hybrid DFT (HSE06) gives a near-interface Si dangling bond (back-bonds to 2 Si, 1 O) with its Si replaced by P, HfSiO4 on Si(001) (d = 0.7 Å into Si, interface 1: upper Si(001)/HfSiO4) (remark: one site in one model; shallow levels aren't counted) a stable charge across the gap of Si of 0.00 e.